Task: estimate the r2SCAN+U shifted to the HSE06 gap result for the copper cobalt iridium oxide CuCoIrO6 (space group P31c).
Answer: long-wavelength refractive index 4.01, electronic contribution to the dielectric constant 16.1, refractive index n (λ = 589 nm) 4.02, long-wavelength refractive-index anisotropy 0.096, birefringence at a wavelength of 589 nm 1.356 and lowest photon energy with direct absorption coefficient α_dir ≥ 1 μm⁻¹ 1.31 eV

Task: estimate the r2SCAN+U shifted to the HSE06 gap result for the manganese iron vanadium oxide Mn3Fe4V6O24 (space group P-1).
Answer: long-wavelength refractive index 2.20, electronic contribution to the dielectric constant 4.83, refractive index n (λ = 589 nm) 2.35, long-wavelength refractive-index anisotropy 0.082, birefringence at a wavelength of 589 nm 0.107 and lowest photon energy with direct absorption coefficient α_dir ≥ 1 μm⁻¹ 2.41 eV

Task: estimate the r2SCAN+rVV10 shifted to the HSE06 gap result for Ca6Se5S (space group C2/m).
Answer: long-wavelength refractive index 2.23, electronic contribution to the dielectric constant 4.96, refractive index n (λ = 589 nm) 2.33, long-wavelength refractive-index anisotropy 0.000, birefringence at a wavelength of 589 nm 0.000 and Vd 17

Q: What does r2SCAN+U shifted to the HSE06 gap give for LiFe(SO4)(OH) (space group P21/c)?
A: The long-wavelength refractive index is 1.67, the electronic contribution to the dielectric constant is 2.78, the refractive index n (λ = 589 nm) is 1.68, the long-wavelength refractive-index anisotropy is 0.013, the birefringence at a wavelength of 589 nm is 0.011 and the Vd is 59.

Q: What does r2SCAN+U shifted to the HSE06 gap give for CoB2O4 (space group C2/c)?
A: The long-wavelength refractive index is 1.80, the electronic contribution to the dielectric constant is 3.24, the refractive index n (λ = 589 nm) is 1.82, the long-wavelength refractive-index anisotropy is 0.024, the birefringence at a wavelength of 589 nm is 0.030 and the Vd is 57.

Q: What does r2SCAN shifted to the HSE06 gap give for the rubidium sodium osmium oxide Rb2Na2OsO6 (space group C2/m)?
A: The long-wavelength refractive index is 2.11, the electronic contribution to the dielectric constant is 4.44, the refractive index n (λ = 589 nm) is 2.31, the long-wavelength refractive-index anisotropy is 0.040, the birefringence at a wavelength of 589 nm is 0.066 and the lowest photon energy with direct absorption coefficient α_dir ≥ 1 μm⁻¹ is 2.81 eV.

Q: What does r2SCAN shifted to the HSE06 gap give for K2Ni3S4 (space group Fddd)?
A: The long-wavelength refractive index is 2.43, the electronic contribution to the dielectric constant is 5.90, the refractive index n (λ = 589 nm) is 2.69, the long-wavelength refractive-index anisotropy is 0.135, the birefringence at a wavelength of 589 nm is 0.092 and the lowest photon energy with direct absorption coefficient α_dir ≥ 1 μm⁻¹ is 2.56 eV.

Q: What does r2SCAN shifted to the HSE06 gap give for NaPb2IO6 (space group Fm-3m)?
A: The long-wavelength refractive index is 2.16, the electronic contribution to the dielectric constant is 4.66, the refractive index n (λ = 589 nm) is 2.22, the Vd is 26, the lowest photon energy with direct absorption coefficient α_dir ≥ 1 μm⁻¹ is 4.44 eV and the theoretical absorption onset relative to the band gap is 0.17 eV.

Experimentally, Ca2B6O11(H2O)5 (colemanite, P21/c) has a refractive index of 1.592 (at 589 nm). Experimentally, CaB3O4(OH)3(H2O) (colemanite, P21/c) has a size of the birefringence of 0.028 (single crystal, at 589 nm).
Q: What does r2SCAN shifted to the HSE06 gap give for CaB3O4(OH)3·H2O (space group P2_1)?
A: The long-wavelength refractive index is 1.59, the electronic contribution to the dielectric constant is 2.52, the refractive index n (λ = 589 nm) is 1.60, the long-wavelength refractive-index anisotropy is 0.025, the birefringence at a wavelength of 589 nm is 0.026 and the Vd is 88.

Task: estimate the r2SCAN+U shifted to the HSE06 gap result for the rhodium titanium fluoride RhTiF6 (space group P-1).
Answer: long-wavelength refractive index 1.81, electronic contribution to the dielectric constant 3.27, refractive index n (λ = 589 nm) 1.91, long-wavelength refractive-index anisotropy 0.088, birefringence at a wavelength of 589 nm 0.114 and lowest photon energy with direct absorption coefficient α_dir ≥ 1 μm⁻¹ 2.83 eV

Task: estimate the r2SCAN shifted to the HSE06 gap result for the thallium hafnium molybdenum oxide Tl8HfMo6O24 (space group C2/m).
Answer: long-wavelength refractive index 2.10, electronic contribution to the dielectric constant 4.41, refractive index n (λ = 589 nm) 2.17, long-wavelength refractive-index anisotropy 0.027, birefringence at a wavelength of 589 nm 0.030 and Vd 23

Task: estimate the r2SCAN shifted to the HSE06 gap result for the gadolinium niobium oxide Gd3NbO7 (space group P-1).
Answer: long-wavelength refractive index 2.09, electronic contribution to the dielectric constant 4.37, refractive index n (λ = 589 nm) 2.14, long-wavelength refractive-index anisotropy 0.050, birefringence at a wavelength of 589 nm 0.055 and Vd 32